First-principles data

According to DFT-r2SCAN, UCu2As2 (space group P-3m1, no. 164) has an electric field gradient Vzz at Cu of 0.51 ×10²¹ V/m², an asymmetry parameter of the electric field gradient at Cu of 0.00, an absolute value of eQV_zz/h at the copper nucleus of 2.72 MHz, a frequency of the uppermost Cu NQR line of 1.36 MHz, an electric field gradient Vzz at As of -1.17 ×10²¹ V/m² and an asymmetry parameter of the electric field gradient at As of 0.00.
According to r2SCAN+rVV10, C11H16N2O3 (space group P-1, no. 2) has a H–N nearest-neighbor distance of 1.03 Å, a C–H nearest-neighbor distance of 1.08 Å, a C–O nearest-neighbor distance of 1.21 Å, a nearest-neighbour spacing d(C–C) of 1.33 Å and a C–N nearest-neighbor distance of 1.37 Å.
According to DFT-r2SCAN, Hf6RuBi2 (space group P-62m, no. 189) has a ΔEf of -0.31 eV/atom.
According to r2SCAN+U, KAgUCl6 (space group P-31c) has an average K Bader charge of 0.89 e, an average Ag Bader charge of 0.64 e, an average U Bader charge of 2.45 e and an average Cl Bader charge of -0.66 e.
At the r2SCAN+rVV10 level, C12H13O9Rb (space group P-1, no. 2) shows a calculated min. direct gap of 4.50 eV.
According to DFT-r2SCAN, Y6As3P2Te (space group C2/m, no. 12) has an electric field gradient Vzz at P of -0.24 ×10²¹ V/m², an asymmetry parameter of the electric field gradient at P of 0.45, an electric field gradient Vzz at Te of -1.48 ×10²¹ V/m² and an asymmetry parameter of the electric field gradient at Te of 0.94.
According to DFT-r2SCAN, HfTaZn4 (space group F-43m, no. 216) (remark: With all its spins parallel, the crystal lies 40 meV per spin above this order in r2SCAN, which is far more than in the model. So its spins don't follow the model, and none of these values can be relied on) has an average spin moment ms per Hf site including the moments it induces of 0.44 μ_B and an average spin moment ms per Ta site including the moments it induces of 0.93 μ_B.
At the r2SCAN+rVV10 level, K2SnSeS (space group P21/m, no. 11) shows a calculated energy band gap of 1.50 eV.